Nb-Mo compound Nb₂Mo₃ (R3̄m, no. 166), at 6 GPa; PBEsol+DMFT; calculated band gap 0.00 eV
Br2 Cl1 I1 Pt1 (C2/m, no. 12); PET-OMAD-S+D3(BJ) (machine-learned potential); Hill-averaged shear modulus G_H 18.38 GPa; E_VRH 46.89 GPa; Γ-point frequency of the computational cell's topmost phonon branch 285.4 cm⁻¹; formation energy referenced to the C2/m phases of PtCl₃I and PtBr₃I 9.672 meV atom⁻¹; Poisson's ratio (Hill) 0.276
barium magnesium fluoride (BaMgF₂) (R3̄m, no. 166); PET-MAD-S 1.6 (machine-learned potential) (remark: without LO-TO splitting); ω_max(Γ) 409 cm⁻¹
indium tantalum oxide (InTaO₄) (C2/m, no. 12), under uniaxial strain of +1.5% in the [010] direction, other dimensions fixed; r2SCAN; lowest q = 0 optical phonon frequency ν_opt (minus sign if imaginary) 60.23 cm⁻¹; ε_∞ (isotropic average) 3.933; orientationally averaged refractive index in the long-wavelength limit 1.983
V-Pd compound V₃Pd₂ (I4/mmm, no. 139); PBEsol; lowest q = 0 optical phonon frequency ν_opt (minus sign if imaginary) 103.7 cm⁻¹
C1 Sc4 Se3 (Cmmm, no. 65); r2SCAN; density of electronic states g(E) within roughly 0.2 eV on either side of the Fermi level 0.352 states/eV per atom
AgInGeO4 (I-4); LDA; calculated lowest direct bandgap 0.747 eV
As1 Ga3 In2 P4 (R3m, no. 160); HSE06; formation energy -0.39 eV/atom
Cl2 Hg1 Sb2 Se2 (C2/m, no. 12), (001) in-plane biaxial strain of +2.4%; PBEsol; energy relative to the unstrained structure 4.154 meV atom⁻¹; average in-plane normal stress (+ tensile, − compressive) 0.966 GPa
LaAuOSe (P4/nmm); HSE06; effective mass of electrons 0.25 m0
Cl2 I2 Pb1 Sn1 (P1̄, no. 2); HSE06; calculated band gap 3.01 eV
Mg1 Se6 Te1 Zn6 (R3m, no. 160); HSE06; calculated band gap 1.32 eV
nickel germanide (Ni₂Ge) (P6₃/mmc, no. 194); PBEsol (remark: without LO-TO splitting); ω_max(Γ) 299 cm⁻¹
ordered PbGe₃.₅Si₁.₅ (P3m1, no. 156); PET-OMat-S (machine-learned potential); bulk modulus B_0 51 GPa
Ac2 I1 N1 Te1 (C2/m, no. 12); r2SCAN; volume 35.0 Å3/atom
Mg2SeTe (R-3m), at 2 GPa; B3PW91; calculated lowest direct bandgap 2.603 eV
copper tin telluride (Cu₂SnTe₃) (Imm2, no. 44), (010) in-plane biaxial strain of +3%; HSE12s (remark: doubtful); calculated band gap 0.29 eV
ZnSe (P42/mnm); r2SCAN; formation energy -0.79 eV/atom; vs lab value: ZnSe (F-43m): formation enthalpy = -163 kJ/mol (298 K)
magnesium zinc cadmium telluride (MgZnCd₂Te₄) (Amm2, no. 38); r2SCAN; static dielectric constant 9.9
CaF2-type CoSi₂; LDA; density of electronic states g(E) within roughly 0.4 eV on either side of the Fermi level 0.311 states/eV per atom
ZnCo3N (Pm-3m); HSE06; net magnetic moment μ 0.79 μB per atom
Bi1 Cd1 Li2 Mg1 Sb1 (Pmm2, no. 25); AM05 (remark: doubtful: it includes the strain energy of another functional's geometry); formation energy -0.37 eV/atom
indium aluminum gallium phosphide (InAlGa₂P₄) (Pmm2, no. 25); PET-MAD-S 1.6+D3(BJ) (machine-learned potential); volume 21.3 Å3/atom
yttrium oxide (Y₄O) (Pm3̄m, no. 221); OFR2; volume 23.8 Å3/atom